Computed values

When Ta₂CoRu₅ [I4/mmm] (at a pressure of 6 GPa) is calculated with HSE06 (remark: without LO-TO splitting), the highest optical phonon frequency at Γ is 265 cm⁻¹.
When corundum V2O3 [R-3c] (+2% biaxial strain in the (11-20) plane) is calculated with HSE06 (remark: doubtful: it relaxed to a cell whose proportions differ from the given one's by over 8%), the magnetic moment per atom is 0.80 Bohr magnetons per atom.
We ran mBEEF on CsAgBr₂ [P4/nmm] and found that its formation energy per atom is -1.32 eV atom⁻¹.
We ran HSE06 on SrS₂ [C2/c] and found that its theoretical smallest direct gap is 2.548 eV.
We ran r2SCAN on Mg2Zn4S3Se3 [P2/m] and found that its avg. NN distance at the Zn site (6 neighbors) is 2.622 Å.
When SnAsSe [Pnna] is calculated with r²SCAN+D3(BJ), the formation energy per atom is -0.24 eV atom⁻¹.
We ran PBEsol on ZrS [I4₁md] and found that its calculated density is 5.928 g/cc, its mean NN distance is 2.605 Å, its lattice constant a is 3.405 Å, its lattice parameter c is 11.91 Å and its avg. NN distance at the Zr site (6 neighbors) is 2.608 Å.
When ZrRuCoAl [F-43m] is calculated with rev-vdW-DF2, the theoretical band-gap energy is 0.00 eV.
We ran LDA on Na₂LiGaI₄ [I4/mmm] and found that its bulk elastic modulus is 23 GPa.
When dolomite-type SrMgC₂O₆ (+2% biaxial (0001) strain at constant perpendicular cell length) is calculated with PBEsol, the strain energy is 6.877 meV atom⁻¹ and the mean in-plane stress (negative in compression) is 4.597 GPa.
We ran r²SCAN+rVV10 on Hf₃SSe₃Te₂ [P3m1] and found that its formation energy per atom is -1.40 eV atom⁻¹.
When CaNi₄S₄O₄ [C2/m] is calculated with HSE06, the average DOS within approximately ±0.4 eV of the Fermi level is 0.097 states/eV per atom and the maximum zone-centre phonon frequency ω_max of the modelled cell is 709.7 cm⁻¹.
We ran PBEsol on NbAsS [Immm] (+1.5% uniaxial strain along [001]) and found that its volume is 17.1 Å^3/atom.
We ran LDA on Cd₅SeTe₄ [I-4] and found that its orientationally averaged effective hole mass (harmonic average) is 0.102 mₑ.
We ran r2SCAN on Cs2TlIrCl6 [Fm-3m] (remark: doubtful: two programs disagree under PBEsol) and found that its orientationally averaged effective hole mass (harmonic average) is 3.125 mₑ.
We ran PET-OMat-S (machine-learned potential) on YGaN2 [P3m1] and found that its formation energy per atom is -0.88 eV atom⁻¹.